Computed values

Q: What does a mean-field microkinetic model on r2SCAN+rVV10//rev-vdW-DF2 (worse than guessing on published processes) give for thermal AB-cycle ALD of NbSi2 (A = Nb(CH3O)5, B = SiH3CH3) on Si-terminated NbSi2(10-12) (doses: 10 Pa for 2 s then 100 Pa for 10 s, with 5 s purges) (remark: this model missed its lab check; growth from the precursor alone may be false; the model has no sink for the precursor's carbon, so any that stays limits growth; saturation is unsure, as dense layers rebuild the surface; no growth of NbSi2, with solid NbC favoured; that may be false, as this functional puts deposition too far uphill; not yet steady)?
A: The net Nb atom uptake per ALD cycle at 100 °C is 0.0061 atoms/nm² and the net Si atom uptake per ALD cycle at 100 °C is 0.00 atoms/nm².